Calculated properties

At the level of a mean-field microkinetic model on RPBE//rev-vdW-DF2 (worse than guessing on published processes), thermal ALD of IrSi on Si-terminated IrSi(011) (b < a < c setting) using IrF6 followed by Si3H8 (doses: 10 Pa for 2 s then 100 Pa for 10 s, with 5 s purges) (remark: this model missed its lab check; depends on steps whose barriers are unknown; saturation is unsure, as dense layers rebuild the surface; no growth of IrSi; that may be false, as this functional puts deposition too far uphill) shows a net Ir loading per cycle at T = 200 °C of 0.050 atoms/nm².
At the level of a mean-field microkinetic model on optB88-vdW//rev-vdW-DF2 (worse than guessing on published processes), thermal ALD of iridium on Ir(100) from (1,5-cyclooctadiene)(cyclopentadienyl)iridium and O3 (doses: 10 Pa for 2 s then 100 Pa for 10 s, with 5 s purges, cod: 1,5-cyclooctadiene) (remark: this model missed its lab check; the model has no sink for the precursor's carbon, so any that stays limits growth; etching; that may be false, as this functional puts deposition too far uphill; the outcome rests on a by-product's vapour pressure, which is very unsure; etching may be this functional's error) shows a net Ir loading per cycle at T = 400 °C of -0.15 atoms/nm².